First-principles data

crystal	system	method	remark	result
amorphous In-Ga-Zn-O (In:Ga:Zn = 1:1:2)	O atom (bonded to 2 In and 2 Zn; 2.66 Å from the defect) at an O vacancy (charge 0; the missing O was bonded to 3 In and 1 Zn; nearest metals In at 1.8 Å, Zn at 1.8 Å, In at 2.2 Å, In at 2.9 Å and Zn at 3.7 Å)	r2SCAN	such values missed their lab check; a learned potential made the glass	¹⁷O quadrupolar coupling constant C_Q -3.20 MHz; asymmetry parameter η of the electric field gradient tensor 0.60
gaseous IrI3⁺	quartet, cation of: iridium triiodide	ωB97X-D3(BJ)	a ground state's spin is unsure	Hirshfeld charge of the iridium atom 0.17 e; minimum Hirshfeld atomic charge q(I) 0.25 e; most positive Hirshfeld charge on a single I atom 0.33 e; integrated spin density on the Ir atom (Hirshfeld partitioning) 1.50; min. Hirshfeld spin on one I atom 0.49; highest Hirshfeld spin population among the iodine atoms 0.51
Al adatom on a CsCl-type NiAl(111) surface whose outermost layer is aluminum	unreconstructed, termination with the lowest surface energy	r2SCAN	not checked against measurements; this ideal face wouldn't be stable in equilibrium	E$_f$^eff at 300 °C (relative to stoichiometric bulk) 0.45 eV
gaseous NiHF	name: fluorohydridonickel	r2SCAN-D4//ωB97X-D3(BJ)	not checked against measurements; not a one-electron transition, so may not be a spectrum's first strong band	VIE 11.27 eV
aluminum-doped zinc blende Ga$_{0.75}$Sc$_{0.25}$N, 33.3 at.% on the cation sublattice	fully relaxed, single Ga$_{20}$Al$_{16}$Sc$_{12}$N$_{48}$ SQS	LDA	the same calculation in HSE06 missed its lab check	calculated VBM–CBM gap (counting any defect levels) 2.92 eV
hydroxylated α-Al$_2$O$_3$(0001) surface with 15.3 bridging OH groups per nm²	surface O atom (bonded to H and 2 Al, and to Zr of the adsorbate; donating 2 H bonds to O; level with the adsorbate-free surface's top heavy atom; one of 3 alike) beside intact adsorbed ZrCl4, adsorbed at an areal density of 0.73/nm²	HSE06 ΔSCF on r2SCAN+rVV10 geometries	its lab check passed, but had no case like this	O 1s BE (vs. E$_{vac}$ of the adsorbate-free surface, one-point calibration to experiment) 536.04 eV; XPS chemical shift of O 1s from the substrate component 1.88 eV
rearranged form of amorphous Si3N4 with F and NH, after replacing 1.7 N per nm² by 3 F each	reaction N(surface) + 3 HF(g) → 3 F(surface) + NH3(g), surface area of 1.16 nm² per cell	rev-vdW-DF2//r2SCAN+rVV10	not checked against measurements; a rebuilt layer, which a real surface needn't reach; its edge-sharing tetrahedra may be unusually reactive; one patch of a glass that a learned potential made	mean reaction energy between zero coverage and this coverage -3.97 eV; mean reaction energy between 0.9 nm⁻² and this coverage -3.64 eV
P adatom on the mixed Ni/Si-terminated NiSi(111) surface	axes b < a < c, 1.3 P atoms/nm², most stable site	BEEF-vdW on rescaled rev-vdW-DF2 geometries	the same calculation in rev-vdW-DF2 missed its lab check on pure metals	E$_{ads}$(P) vs. PH$_3$(g) − 3/2 H$_2$(g) (exothermic if < 0) -1.21 eV
amorphous In-Ga-Zn-O (In:Ga:Zn = 10:1:1)	O atom (bonded to 4 In; 2.98 Å from the defect) at an O vacancy (charge +2; the missing O was bonded to 3 In and 1 Zn; nearest metals Zn at 2.1 Å, In at 2.2 Å, In at 2.3 Å, In at 2.3 Å and Ga at 3.4 Å)	HSE06 on r2SCAN geometries	such values missed their lab check; a learned potential made the glass	¹⁷O quadrupolar coupling constant C_Q -2.03 MHz
gaseous Si(iPr)Cl3	name: trichloro(isopropyl)silane	binary-encounter-Bethe (BEB) theory on Hartree-Fock orbitals with an ωB97M-V threshold	not checked against measurements	total electron-impact ionization cross section at 100 eV 18.5 Å²; total electron-impact ionization cross section at 200 eV 14.5 Å²; total electron-impact ionization cross section at 500 eV 8.38 Å²; total electron-impact ionization cross section at 1000 eV 5.04 Å²
otherwise hydrogen-terminated Si(110) surface	band of the Si-H stretch of SiH bonded to three Si (mixed with the Ge-H stretch of GeH3 bonded to Si; 2 modes per cell) at the reacting site before the step GeH3* → GeH* + H2(g) (at two bonded surface atoms (Si-GeH3 and Si-H)), in-plane cell area of 1.3 nm²	rev-vdW-DF2	-	intensity-weighted average harmonic wavenumber 2079 cm^-1
the gas-phase ion-pair formation e⁻ + BCl2(NEtMe) → BCl2⁻ + NEtMe⁺ (rearranged) + e⁻	-	ωB97M-V//ωB97X-D3(BJ)	not checked against measurements	E$_{th}$ (thermochemical, 0 K) 9.16 eV